Calculations on a neutral Mg-on-Ga antisite defect in SrMgGaGe2 [I-4m2, no. 119] (simulation box of 25 atoms) with r²SCAN yield an average outward relaxation of the first-neighbor shell around the defect of 0.036 Å and a max. displacement of host atoms of 0.051 Å. With r²SCAN, we obtain for a neutral vacant Li site in lithium tetraiodogallate [I-4, no. 82] (simulation box of 48 atoms) an average outward relaxation of the first-neighbor shell around the defect of -0.104 Å and a max. displacement of host atoms of 0.133 Å. Calculations on a neutral In-on-Zr antisite defect in ZrInAl2 [I-4m2, no. 119] (simulation box of 36 atoms) with r²SCAN yield an average outward relaxation of the first-neighbor shell around the defect of 0.044 Å and a max. displacement of host atoms of 0.067 Å. With HSE, we obtain for a neutral Zn-on-Br antisite defect in RbZn2BO3Br2 [R32, no. 155] (simulation box of 36 atoms) an average outward relaxation of the first-neighbor shell around the defect of -0.014 Å and a max. displacement of host atoms of 0.486 Å. With r²SCAN, we obtain for a neutral Zr vacancy in Zr2AgAl2 [P4/mbm] (40-atom cell) an average outward relaxation of the first-neighbor shell around the defect of -0.022 Å and a max. displacement of host atoms of 0.265 Å. With r²SCAN, we obtain for a neutral Rh vacancy (site 1 of 2) in Y4Rh3Au [P4/mmm] (32-atom cell) an average outward relaxation of the first-neighbor shell around the defect of 0.012 Å and a max. displacement of host atoms of 0.032 Å. Calculations on a neutral Ca-on-Cr antisite in CaCrP2O7 [P-1] (44-atom cell) with r²SCAN (remark: not the ground state) yield an average outward relaxation of the first-neighbor shell around the defect of 0.210 Å and a max. displacement of host atoms of 0.337 Å. With HSE, we obtain for a neutral Sn-on-Sr antisite defect (7-fold site) in Sr2SnS3Se [Ama2, no. 40] (simulation box of 28 atoms) an average outward relaxation of the first-neighbor shell around the defect of 0.008 Å and a max. displacement of host atoms of 0.226 Å. With r²SCAN, we obtain for a neutral Ta-on-W antisite (site 1 of 2) in TaW4N5 [Cm] (30-atom cell) an average outward relaxation of the first-neighbor shell around the defect of -0.007 Å and a max. displacement of host atoms of 0.029 Å. With HSE, we obtain for a neutral vacant Al site (site 2 of 2) in BaAl4O7 [C2/c, no. 15] (simulation box of 48 atoms) an average outward relaxation of the first-neighbor shell around the defect of 0.190 Å and a max. displacement of host atoms of 0.458 Å. Calculations on a neutral vacant Zr site (13-fold site) in Zr6IrSb2 [P31m, no. 157] (simulation box of 27 atoms) with r²SCAN yield an average outward relaxation of the first-neighbor shell around the defect of -0.007 Å and a max. displacement of host atoms of 0.113 Å. Calculations on a neutral vacant C site (next to 2 Ta and 4 Ti) in Ti2TaNbC4 [Pmmm, no. 47] (simulation box of 32 atoms) with r²SCAN yield an average outward relaxation of the first-neighbor shell around the defect of 0.109 Å and a max. displacement of host atoms of 0.121 Å. With GGA-PBEsol, we obtain for a neutral In vacancy (site 2 of 4) in In4NAs3 [P21] (32-atom cell) (remark: doubtful: the result may have an error that comes from the set-up or the analysis) an average outward relaxation of the first-neighbor shell around the defect of 0.508 Å. With r²SCAN, we obtain for a neutral vacant Ca site (12-fold site) in Ca3Ag2Al9 [C2/m, no. 12] (simulation box of 28 atoms) an average outward relaxation of the first-neighbor shell around the defect of -0.047 Å and a max. displacement of host atoms of 0.089 Å. Calculations on a neutral In-on-Al antisite defect in In3Al2As5 [C2/m, no. 12] (simulation box of 30 atoms) with r²SCAN yield an average outward relaxation of the first-neighbor shell around the defect of 0.142 Å and a max. displacement of host atoms of 0.164 Å. Calculations on a neutral vacant N site (site 4 of 8) in In3GaAl4N8 [P3m1, no. 156] (simulation box of 48 atoms) with r²SCAN yield an average outward relaxation of the first-neighbor shell around the defect of -0.107 Å and a max. displacement of host atoms of 0.169 Å.